DFT results

DFT-PBEsol predicts that Zr2MoSi6 (space group C222) has an energy of formation of -0.61 eV/atom.

vdW-DF-C09 predicts that tetragonal Ba$_{2}$MgSi$_{2}$O$_{7}$ (remark: doubtful: it includes the strain energy of another functional's geometry) has an energy of formation of -3.16 eV/atom.

SG4 predicts that AgSi$_{2}$As$_{3}$ (space group Cc) (remark: doubtful: it includes the strain energy of another functional's geometry) has an energy of formation of 0.06 eV/atom.

DFT-PBEsol predicts that a sheet of VSn2Se6 (space group P-31m) (1 layer) (remark: doubtful: it includes the strain energy of another functional's geometry) has an energy of formation of -0.38 eV/atom.

DFT-r2SCAN predicts that PdAu$_{5}$Cu$_{4}$ (space group Cmmm) has an energy of formation of -0.09 eV/atom.

DFT-r2SCAN gives TiCoAl (space group P$\bar{6}$2m) an energy of formation of -0.48 eV/atom.

DFT-PBEsol predicts that VRh (space group P2/m) has an energy of formation of -0.39 eV/atom.

DFT-PBEsol gives Mo$_{3}$MnAl$_{2}$C$_{2}$ (space group P3m1) an energy of formation of -0.22 eV/atom.

When CaF2 (fluorite, Fm-3m) is measured, the formation enthalpy is -1228 kJ/mol (298.15 K). SevenNet-l3i5+D3(BJ) (machine-learned potential) gives cotunnite-type CaF$_{2}$ an energy of formation of -4.01 eV/atom.

DFT-r2SCAN gives SrLa$_{2}$Ag (space group P4mm) an energy of formation of -0.09 eV/atom.

TM predicts that TaWN$_{2}$ (space group Pc) (remark: doubtful: it includes the strain energy of another functional's geometry) has an energy of formation of -0.71 eV/atom.

DFT-HSE06 predicts that SrScAgTe$_{3}$ (space group Cmcm) has an energy of formation of -1.28 eV/atom.

SG4 gives KNa$_{2}$GaH$_{6}$ (space group Fm$\bar{3}$m) an energy of formation of 0.11 eV/atom.

r2SCAN+rVV10+SOC gives ZrAuZn$_{2}$ (space group F$\bar{4}$3m) an energy of formation of -0.39 eV/atom.

DFT-PBEsol gives YZr4Ru5 (space group P4/mmm) an energy of formation of -0.58 eV/atom.

DFT-r2SCAN predicts that RuPdGa$_{2}$ (space group P4/mmm) has an energy of formation of -0.52 eV/atom.

DFT-r2SCAN gives C$_{8}$N$_{4}$H$_{24}$BrCl (space group P2$_{1}$) an energy of formation of -0.30 eV/atom.

SevenNet-l3i5 (machine-learned potential) predicts that Sr$_{2}$GeO$_{4}$ (space group P2$_{1}$/m) has an energy of formation of -2.46 eV/atom.

AM05 predicts that BaSrHg4 (space group F-43m) (remark: doubtful: it includes the strain energy of another functional's geometry) has an energy of formation of -0.42 eV/atom.

DFT-r2SCAN gives LaY4Al5 (space group P4/mmm) an energy of formation of -0.45 eV/atom.

LAK predicts that ordered CdS$_{0.75}$Se$_{0.25}$ (space group Cm) (remark: doubtful: it includes the strain energy of another functional's geometry) has an energy of formation of -0.90 eV/atom.

DFT-r2SCAN predicts that IrCo2Ag (space group R-3m) has an energy of formation of 0.18 eV/atom.

r2SCAN+SOC predicts that La$_{2}$Pd$_{4}$ZnHg$_{3}$ (space group C222) (remark: doubtful: it includes the strain energy of another functional's geometry) has an energy of formation of -0.60 eV/atom.

Measurements on FeSi2 (Cmce) find a formation enthalpy of -81.17 kJ/mol. DFT-HSE06 predicts that β-FeSi$_{2}$ has an energy of formation of -0.08 eV/atom.

MS-PBEl gives Mo$_{2}$AsS$_{2}$ (space group P2$_{1}$/m) (remark: doubtful: it includes the strain energy of another functional's geometry) an energy of formation of -0.52 eV/atom.

MS1 gives Zn$_{2}$AlGa$_{3}$Se$_{4}$S$_{4}$ (space group P222) an energy of formation of -0.76 eV/atom.

DFT-PBEsol gives In8Ga4Sb9P3 (space group Fmm2) an energy of formation of -0.10 eV/atom.

r2SCAN+D3(BJ) gives Sr2MgS3 (space group P-3m1) an energy of formation of -2.24 eV/atom.

RPA@r2SCAN predicts that Cd$_{2}$SiGeO$_{6}$ (space group R3) has an energy of formation of -1.96 eV/atom.

DFT-PBEsol gives HfZrTiNi$_{4}$As$_{2}$P$_{2}$ (space group Pm) an energy of formation of -0.95 eV/atom.

DFT-PBEsol gives ZrPt$_{7}$Ge$_{2}$ (space group I4/mmm) an energy of formation of -0.69 eV/atom.

DFT-r2SCAN predicts that Zr$_{4}$TaC$_{4}$ (space group I4/m) has an energy of formation of -0.92 eV/atom.